amorphous In-Ga-Zn-O (In:Ga:Zn = 1:1:4), O atom (neighbours Zn at 1.87 Å (which has 4 O), Zn at 1.89 Å (4 O), Zn at 1.89 Å (5 O); 1.98 Å from the defect) at an O vacancy (charge +2; the missing O was bonded to 1 Ga and 3 Zn; nearest metals Zn at 1.8 Å, Zn at 2.3 Å, Zn at 2.3 Å, Ga at 2.3 Å and Ga at 3.2 Å)
functional: DFT (r2SCAN)
remark: such values missed their lab check; a learned potential made the glass; includes a lasting rearrangement of the glass
C_Q (e²qQ/h) of ¹⁷O: 3.60 MHz
η (EFG): 0.27

non-crystalline InGaZnO4, Zn atom (neighbours O at 1.91, 1.96 and 2.02 Å; H at 1.76 Å; nearest metal Ga at 2.93 Å; 1.76 Å from the defect) at an O vacancy holding one H (charge +1; as H on metal; the missing O was bonded to 2 In, 1 Ga and 1 Zn; nearest metals In at 2.0 Å, Zn at 2.1 Å, Ga at 2.2 Å, In at 2.8 Å and Zn at 3.2 Å)
functional: LAK ΔSCF on r2SCAN geometries
remark: not checked against measurements; a learned potential made the glass; without the cell's charged background, about 0.2 eV higher per unit of positive charge
Zn 2p XPS binding energy shift vs. the mean over Zn atoms in the defect-free film: 0.32 eV

the aqueous cleavage of the Ge-H bond of GeH(GeH3)2-H (a cluster model of germanium) by F⁻, 6 further explicit waters, etchant at 1 mol/L, direct path with no adduct
functional: r2SCAN-D4/SMD//B3LYP-D4
remark: this method missed its lab check; ωB97M-V's barriers for Ge and SiGe are far above those from measured etch rates
Gibbs free energy barrier at 25 °C (largest rise from the reactants or any preceding minimum): 144.3 kJ/mol
decadic logarithm of the Eyring–Polanyi rate per bond in s⁻¹ at 25 °C with etchant at 1 mol dm⁻³: -12.5

B-Ta2O5 (C2/c), antimony-on-tantalum substitution
functional: hybrid DFT (HSE06)
minimum Sb–O interatomic distance in charge state +2: 1.88 Å
displacement of Sb from the lattice site in charge state +2: 0.21 Å
minimum Sb–O interatomic distance in charge state +1: 1.93 Å
displacement of Sb from the lattice site in charge state +1: 0.19 Å
minimum Sb–O interatomic distance in charge state 0: 1.91 Å
displacement of Sb from the lattice site in charge state 0: 0.09 Å

anatase TiO2 (I41/amd), Mg on Ti's site, charge 0, atom: O with 1 O at 1.51 Å and 2 Ti at 1.96 to 2.03 Å, 2.5 Å from the defect
functional: HSE06 ΔSCF on r2SCAN geometries
remark: such values missed their lab check; metastable, as the same atoms form a lower defect
O 1s XPS chemical shift relative to the defect-free host: 2.68 eV

atomic Cl adsorbed on N-terminated ε-TaN(10-11)
functional: detailed balance with unit sticking on r2SCAN+rVV10//rev-vdW-DF2
remark: the same calculation in rev-vdW-DF2 missed its lab check on binding energies
log₁₀ of the desorption rate coefficient in s⁻¹ at 200 °C: -38.0
log₁₀ of the desorption rate coefficient in s⁻¹ at 300 °C: -28.9
log₁₀ of the desorption rate coefficient in s⁻¹ at 400 °C: -22.5

cleavage of the Si-O bond in SiH2(SiH3)-OH (Si cluster model) by aqueous HF, associative pathway, 3 additional explicit waters, etchant concentration 1 mol/L
functional: r2SCAN-D4/SMD//B3LYP-D4
remark: this method missed its lab check; no saddle was found, so a constrained structure stands in for it
ΔG(TS3, Si–O cleavage) vs. separated reactants at 25 °C: 18.9 kJ/mol

α-Al2O3 (R-3c), arsenic-on-aluminum substitution, charge -3, spin 1/2, about C1 symmetry, nucleus: O with 3 Al at 1.77 to 1.84 Å, 2.35 Å from the atom with the most spin
functional: hybrid DFT (HSE06)
remark: this charge is never the stable one
¹⁷O A_iso: -98.5 MHz
axial component of the ¹⁷O hyperfine tensor, (A∥ − A_iso)/2: -15.0 MHz
CQ(¹⁷O): 3.49 MHz
quadrupole asymmetry parameter: 0.72
Voronoi spin population of the atom: 0.100 electrons
s-projected spin magnetization within the atom's PAW sphere: 0.011 electrons

SiF3I_ad → SiF2I_ad + F_ad on δ-Ni2Si (100) (Ni-terminated, axes b < a < c)
functional: optB88-vdW//rev-vdW-DF2
remark: not checked against measurements; a bond is so stretched that an adsorbate may be little more than its pieces
ΔrE for separately adsorbed species: -0.71 eV

the aqueous oxidation of the Si-Si bond of Si(OH)2F-SiH3 (a cluster model of silicon) by HO2⁻, 3 further explicit waters, etchant at 1 mol/L, multistep oxidation
functional: ωB97M-V/SMD//B3LYP-D4
remark: this method missed its lab check
E_elec(RC) rel. to isolated reactants: -86.5 kJ/mol
electronic energy change from the separated reactants to the first transition state (forming the Si-O bond): -65.7 kJ/mol
electronic energy ΔE of the addition intermediate referenced to the free reactants: -101.0 kJ/mol
electronic energy of the second transition state relative to the separated reactants (Si-O forms, Si-Si breaks, O-O breaks and H transfer): -60.9 kJ/mol
electronic energy change from the isolated reactants to the product complex: -637.1 kJ/mol

second transition state in the aqueous cleavage of the Si-O bond of Si(OH)3-OTi(OH)3 (a cluster model of a silicate of Ti) by H3PO4, 3 further explicit waters, etchant at 1 mol/L, associative path; at this point: H transfer
functional: ωB97M-V/SMD//B3LYP-D4
Wiberg bond index of the Si–O bond to the leaving group: 0.48
q_IAO(central Si): 1.86 e
IAO charge q(O) of the leaving atom: -0.81 e

near-interface Si dangling bond with two O and one Si back-bonds at SiO2 on Si(111), 1.4 Å into the amorphous SiO2 from interface 1, total charge 0, reaction: Si• + NH3 → Si-NH2 + H
functional: r2SCAN+rVV10
remark: one path at one site in one model; the released atom ends up bonded, not free; an end point may not be fully relaxed; the path dips below its end; not checked against measurements
energy change of the reaction (products minus reactants): -0.76 eV

La on Hf's site in a stack of monoclinic HfO2(010) between Pt(111) electrodes, 2.3 Å from the outer electrode plane, interface 1, nearest neighbours 7 O, 9.4×10¹³ per cm²
functional: DFT (r2SCAN)
remark: one site in one model; includes another atom's leaving its site
ΔN_Bader of the electrode due to the defect (positive for electrons gained): -0.53
La–O bond length, the shortest bond of the La atom: 2.29 Å
lanthanum Bader charge: 2.04 e

clean TiN(100), reaction Ru(tmm)(CO)3 → Ru(tmm)(CO)2* + CO* (Ru(tmm)(CO)3 = tricarbonyl(trimethylenemethane)ruthenium) at a full inhibitor layer of thiophene (bound by thiophene → C4H3S* + ½ H2; 3.9 per nm²), 1.78 nm² surface unit cell, gas-phase pressure of 10 Pa
functional: transition-state theory on rev-vdW-DF2//r2SCAN+rVV10
remark: not checked against measurements; from a constrained structure, not a true saddle; its electronic state is in doubt; other bonds change too; the product can fall back, so it assumes a further step that takes 1 s; the top may be a constrained point on the way into the layer; with estimated vibrations
log10 of the site-normalized net reaction rate in s⁻¹ at 150 °C, with competing channels neglected: -25.8
log10 of the site-normalized net reaction rate in s⁻¹ at 250 °C, with competing channels neglected: -23.5
log10 of the site-normalized net reaction rate in s⁻¹ at 350 °C, with competing channels neglected: -21.9

non-crystalline In2O3, O atom (bonded to 3 In; 3.96 Å from the defect) at interstitial H (charge -1; as a hydroxyl; nearest metals In at 2.6 Å, In at 2.7 Å, In at 3.0 Å, In at 3.1 Å and In at 3.2 Å)
functional: DFT (r2SCAN)
remark: not checked against measurements; a learned potential made the glass; it may ionize in a larger cell; metals trap two of the electrons, and in HSE06 such forms are almost never as stable as charge +1; includes a lasting rearrangement of the glass; without the cell's charged background, about 0.2 eV higher per unit of positive charge; with the core hole its sign may differ
initial-state ΔBE(O 1s) vs. the O mean in the defect-free film: -0.50 eV
initial-state O 1s core-level shift (CLS) from the same atom's binding energy in the pristine structure: -0.12 eV

Si(100)-2×1:H, with a single H on every dimer atom, dichlorobis(cyclopentadienyl)hafnium adsorbed, 1.18 nm² periodic slab model
functional: r2SCAN+rVV10
remark: not checked against measurements
adsorption energy for molecular (undissociated) adsorption, negative if favorable: -0.55 eV